DFT results

crystal, symmetry, system, theory, remark, result
polar orthorhombic (Pca21) ZrO2 with Gd on 12.5% of the cation sites and compensating vacancies on 3.12% of the O sites, -, "(001)-oriented film at 0% biaxial strain, single Zr28Gd4O62 special quasirandom structure", r2SCAN+rVV10, a more distorted form of the stress-free polar phase is lower, mass density ρ 6.200 g cm⁻³; effective polar phonon frequency 281 cm-1
"(Zn, Si)-codoped w-GaN with Zn on 16.7% and Si on 16.7% of cation sites", -, "(0001)-oriented film at -2% biaxial strain, single Ga32Zn8Si8N48 special quasirandom structure", r2SCAN+rVV10, -, mass density ρ 5.915 g cm⁻³; effective polar phonon frequency perpendicular to the c axis 584 cm-1; effective polar phonon frequency for E ∥ c 556 cm-1
amorphous Mo36Si18N46, -, without spin, RPBE on rescaled r2SCAN cells, not checked against measurements; a learned potential made the glass, material density 6.41 g cm⁻³
monoclinic (P21/c) Hf0.5Zr0.5O2 with Ga on 12.5% of the cation sites and Ta on 12.5% of the cation sites, -, "stress-free, one quasi-random Hf12Zr12Ga4Ta4O64 cell", r2SCAN+rVV10, -, mass density ρ 8.059 g cm⁻³; effective polar phonon frequency 336 cm-1
polar orthorhombic (Pca21) ZrO2 with Ca on 3.12% of the cation sites and compensating vacancies on 1.56% of the O sites, -, "(001)-oriented film at +1% biaxial strain, single Zr31CaO63 special quasirandom structure", r2SCAN+rVV10, -, mass density ρ 5.823 g cm⁻³; effective polar phonon frequency 292 cm-1
vanadium trialuminide, "I4/mmm, #139", "randomly distributed substitutional Al on V sites, tetragonal D022, V-site defect fraction 25%, equivalent to 6.2 in every 100 lattice sites", GGA-PBEsol, -, ρ_calc 3.52 g cm⁻³; ΔV/V0 vs. the defect-free crystal with equal site count (uncertainty ≥ 0.5 percentage points) 3.1 %
"P42/nmc-phase HfO2 whose cation sites are 9.38% Mn and whose O sites are 4.69% vacant, the vacancies compensating the dopant", -, "σ = 0, single SQS configuration, Hf29Mn3O61", r2SCAN+rVV10, "the tetragonal cell is distorted, and is tetragonal only on average", mass density ρ 10.030 g cm⁻³; effective polar phonon frequency 274 cm-1
Pca2_1 Hf0.5Zr0.5O2:Ge with 6.25% Ge on the cation sublattice and 3.12% uncompensated O vacancies on the O sublattice, -, "σ = 0, single SQS configuration, Hf15Zr15Ge2O62", r2SCAN+rVV10, -, mass density ρ 7.989 g cm⁻³; effective polar phonon frequency 287 cm-1